DFT results

- Ni3RhSe4 (P-43m): r2SCAN interband ε2 (3 eV) 5.4, interband ε2 (5 eV) 6.2
- Ti₂VCo₃ (P4/mmm, no. 123): r2SCAN interband ε2 (3 eV) 33, interband ε2 (5 eV) 9.4
- BaRh₂In₂ (I4/mmm, no. 139): r2SCAN interband ε2 (3 eV) 7.0, interband ε2 (5 eV) 3.6
- Pd₂Au₄Bi₃ (C2/m, no. 12): r2SCAN interband ε2 (0.5 eV) 84, interband ε2 (0.75 eV) 50, interband ε2 (1 eV) 38, interband ε2 (1.25 eV) 26, interband ε2 (1.5 eV) 19, interband ε2 (2 eV) 22
- ZrNbAs (I4/mmm, no. 139): r2SCAN interband ε2 (0.5 eV) 45, interband ε2 (0.75 eV) 37, interband ε2 (1 eV) 37, interband ε2 (1.25 eV) 28, interband ε2 (1.5 eV) 27, interband ε2 (2 eV) 22
- Ag4AuGa3 (I4/mmm): r2SCAN interband ε2 (3 eV) 5.0, interband ε2 (5 eV) 4.8
- Ni2Au3Zn4 (C2/m): r2SCAN interband ε2 (3 eV) 13, interband ε2 (5 eV) 6.6
- SnP₂ (Cmmm, no. 65): r2SCAN interband ε2 (3 eV) 10, interband ε2 (5 eV) 11
- Sc₂NiPt (P4/mmm, no. 123): r2SCAN interband ε2 (3 eV) 6.7, interband ε2 (5 eV) 12
- Sr₂Ag₄Ga₃Sn (P4̄m2, no. 115): r2SCAN interband ε2 (3 eV) 4.7, interband ε2 (5 eV) 4.6
- ErPdGa (Pnma): r2SCAN interband ε2 (3 eV) 9.0, interband ε2 (5 eV) 7.5
- GdMgPd (P6̄2m, no. 189): r2SCAN interband ε2 (3 eV) 8.5, interband ε2 (5 eV) 5.6
- Y₂CuSn₃ (Fmmm, no. 69): r2SCAN interband ε2 (0.5 eV) 34, interband ε2 (0.75 eV) 18, interband ε2 (1 eV) 20, interband ε2 (1.25 eV) 26, interband ε2 (1.5 eV) 32, interband ε2 (2 eV) 26
- BaPdPtAl (R3m, no. 160): r2SCAN interband ε2 (0.5 eV) 71, interband ε2 (0.75 eV) 37, interband ε2 (1 eV) 35, interband ε2 (1.25 eV) 20, interband ε2 (1.5 eV) 13, interband ε2 (2 eV) 10
- NaRh₂GeAs (I4mm, no. 107): r2SCAN interband ε2 (3 eV) 10, interband ε2 (5 eV) 5.5
- BaPd₅Sb₂ (Immm, no. 71): r2SCAN interband ε2 (3 eV) 8.6, interband ε2 (5 eV) 5.5
- SrMnCoP₂ (I4̄m2, no. 119): r2SCAN interband ε2 (3 eV) 8.8, interband ε2 (5 eV) 7.0
- SmAuSb₂ (P4/nmm, no. 129): r²SCAN+rVV10 interband ε2 (0.5 eV) 23, interband ε2 (0.75 eV) 23, interband ε2 (1 eV) 19, interband ε2 (1.25 eV) 20, interband ε2 (1.5 eV) 21, interband ε2 (2 eV) 24
- HfNiSb (F4̄3m, no. 216): r2SCAN interband ε2 (3 eV) 15, interband ε2 (5 eV) 13
- Rb₂Na(O₂)₄ (C2/m, no. 12): r2SCAN interband ε2 (0.5 eV) 6.7, interband ε2 (0.75 eV) 1.3, interband ε2 (1 eV) 2.1, interband ε2 (1.25 eV) 1.4, interband ε2 (1.5 eV) 0.16, interband ε2 (2 eV) 0.00
- Mg₅Ag (P4/mmm, no. 123): r2SCAN interband ε2 (0.5 eV) 69, interband ε2 (0.75 eV) 77, interband ε2 (1 eV) 67, interband ε2 (1.25 eV) 45, interband ε2 (1.5 eV) 28, interband ε2 (2 eV) 12
- Rh₄BiSb₁₂ (Im3̄, no. 204): r2SCAN interband ε2 (3 eV) 27, interband ε2 (5 eV) 8.5
- BaPd₃Al₅ (Cmcm, no. 63): r2SCAN interband ε2 (3 eV) 9.4, interband ε2 (5 eV) 4.9
- GaRh₅S₈ (F4̄3m, no. 216): r2SCAN interband ε2 (3 eV) 9.0, interband ε2 (5 eV) 7.0
- ScFe₄P₂ (P4₂/mnm, no. 136): r2SCAN interband ε2 (0.5 eV) 58, interband ε2 (0.75 eV) 49, interband ε2 (1 eV) 37, interband ε2 (1.25 eV) 31, interband ε2 (1.5 eV) 25, interband ε2 (2 eV) 16
- CaPd2Ga (R-3m): r2SCAN interband ε2 (3 eV) 5.5, interband ε2 (5 eV) 4.5
- Ta₂W₄Mo (R3̄m, no. 166): r2SCAN interband ε2 (0.5 eV) 51, interband ε2 (0.75 eV) 40, interband ε2 (1 eV) 42, interband ε2 (1.25 eV) 36, interband ε2 (1.5 eV) 32, interband ε2 (2 eV) 25
- YScNi₂B₂C₂ (P4mm, no. 99): r2SCAN interband ε2 (3 eV) 11, interband ε2 (5 eV) 6.3
- Sc₄RuPd₂Sn (R3̄m, no. 166): r2SCAN interband ε2 (0.5 eV) 112, interband ε2 (0.75 eV) 61, interband ε2 (1 eV) 27, interband ε2 (1.25 eV) 16, interband ε2 (1.5 eV) 11, interband ε2 (2 eV) 10
- LaAg₂GeSi (I4mm, no. 107): r2SCAN interband ε2 (0.5 eV) 5.0, interband ε2 (0.75 eV) 34, interband ε2 (1 eV) 35, interband ε2 (1.25 eV) 23, interband ε2 (1.5 eV) 16, interband ε2 (2 eV) 14
- MgPd₂Si (Cmcm, no. 63): r2SCAN interband ε2 (0.5 eV) 42, interband ε2 (0.75 eV) 33, interband ε2 (1 eV) 23, interband ε2 (1.25 eV) 22, interband ε2 (1.5 eV) 24, interband ε2 (2 eV) 18
- Mg₄NiIn (Immm, no. 71): r2SCAN interband ε2 (0.5 eV) 67, interband ε2 (0.75 eV) 41, interband ε2 (1 eV) 62, interband ε2 (1.25 eV) 65, interband ε2 (1.5 eV) 46, interband ε2 (2 eV) 25